First-principles data

Ir-Co compound IrCo$_{5}$ (space group C2/m), +1% uniaxial strain along [100] / LDA (VWN) / net magnetization: 1.23 Bohr magnetons per atom
BiSbV$_{2}$O$_{8}$ (space group Imm2) / DFT-r2SCAN / net magnetization: 0.00 Bohr magnetons per atom
iron nickel antimonide Fe$_{3}$NiSb$_{12}$ (space group R-3) / DFT-PBE / net magnetization: 0.12 Bohr magnetons per atom
Fe2Co3Cu3 (space group P4mm), +2.4% biaxial strain in the (001) plane / DFT (LDA) / net magnetization: 1.23 Bohr magnetons per atom
Mg15V11InPb2 (space group Cm) / DFT-PBE / net magnetization: 0.33 Bohr magnetons per atom
SrMnSbF (space group P4/nmm) / HSEsol / net magnetization: 0.00 Bohr magnetons per atom
Mn$_{2}$GeO$_{2}$, two-dimensional structure / DFT-PBEsol / net magnetization: 1.12 Bohr magnetons per atom
FePd (space group P63/mmc) / DFT-PBEsol / net magnetization: 1.62 Bohr magnetons per atom; vs expt.: FePd (disordered fcc, Fm-3m): saturation moment per atom = 1.5 μB (298 K, atomically disordered)
NaCrO$_{2}$ (sodium chromium oxide) (space group C2/m), +3.38% shear strain between [010] and [001] / DFT-PBE / net magnetization: 0.00 Bohr magnetons per atom
vanadium hafnium niobium oxide VHfNbO$_{6}$ (space group Cm) / DFT-PBE / net magnetization: 0.22 Bohr magnetons per atom
magnesium copper manganese oxide Mg$_{14}$CuMnO$_{16}$ (space group P4/mmm), -0.8% biaxial strain in the (001) plane / rVV10 (remark: doubtful) / net magnetization: 0.14 Bohr magnetons per atom
MnFeBr4, sheet, +4% uniaxial strain in its plane, at right angles to a shortest lattice vector / RPBE / net magnetization: 1.50 Bohr magnetons per atom
iron nickel oxide FeNiO$_{4}$, two-dimensional structure / DFT (LDA) / net magnetization: 0.33 Bohr magnetons per atom
beryllium cobalt oxide BeCo$_{3}$O$_{4}$ (space group I-42m) / DFT-PBEsol (remark: not the ground state; doubtful) / net magnetization: 0.86 Bohr magnetons per atom
PtMn3 (space group Pm-3m) / DFT-PBEsol (remark: not the ground state) / net magnetization: 0.49 Bohr magnetons per atom
MgCoO2 (space group P21/m) / DFT-r2SCAN / net magnetization: 0.00 Bohr magnetons per atom